Crystal & Case & Functional & Remark & (+1/-1) charge transition level above the VBM of amorphous HfO$_2$ [eV] \\
\hline
interstitial hydrogen near the interface between amorphous HfO$_2$ and the underlying amorphous SiO$_2$ & 3.8 Å into the amorphous HfO2 from interface 1, bonded to 1 O at charge +1, bonded to 3 Hf at charge -1 & DFT (r2SCAN) & one site in one model; the same calculation in HSE06 missed its lab check & 3.11 \\